DFT results

| Crystal | System | Method | Remark | Result |
|---|---|---|---|---|
| O vacancy near the interface between amorphous Al2O3 and bixbyite In2O3(001), Al2O3 on top | 4.7 Å into the bixbyite In2O3 from interface 1, total charge +1, reaction: H in the O vacancy → the vacancy + H on a nearby anion | HSE06 | one path at one site in one model; not checked against measurements | forward activation energy 1.61 eV; reverse reaction barrier 0.91 eV; energy of reaction (final minus initial state) 0.70 eV |
| InGaZnO4 (amorphous, quench rate = 270 K/ps) | O atom (bonded to 1 In and 2 Ga; 2.77 Å from the defect) at an O vacancy holding one H (charge -1; as H on metal; the missing O was bonded to 1 In, 1 Ga and 2 Zn; nearest metals Zn at 1.8 Å, In at 2.0 Å, Ga at 2.2 Å, Zn at 2.3 Å and In at 3.4 Å) | r2SCAN | such values missed their lab check; a learned potential made the glass; it may ionize in a larger cell; metals trap two of the electrons, and in HSE06 such forms are almost never as stable as charge +1; includes a lasting rearrangement of the glass | ¹⁷O quadrupole coupling constant (C_Q) 5.61 MHz; EFG asymmetry parameter η 0.59 |
| COH* dissociation into OH* and C* on the Si-terminated TaSi2(10-12) surface | - | harmonic transition-state theory on RPBE//rev-vdW-DF2 | - | log10 of the forward rate coefficient in s⁻¹ at 200 °C 5.4; log10 of the forward rate coefficient in s⁻¹ at 300 °C 6.7; log10 of the forward rate coefficient in s⁻¹ at 400 °C 7.5 |
| the Σ3 (441)/(225)[1-10] asymmetric tilt grain boundary in bcc Mo | - | r2SCAN | this method missed its lab check | E_GB 1.892 J/m²; excess volume divided by interface area, δV 0.24 angstrom |